DFT results

r²SCAN gives β-zinc pyrovanadate (uniaxial strain ε = -3.6% along [100]) (remark: doubtful) a directional harmonic mean hole mass ⟨1/m_h*⟩⁻¹ of 2.982 m_e and an E_strain of 3.786 meV atom⁻¹.
DFT-LDA gives PbGa2O4 (Cc) (+1.5% (001) biaxial strain, out-of-plane dimension fixed) (remark: doubtful) a directional harmonic mean hole mass ⟨1/m_h*⟩⁻¹ of 2.385 m_e.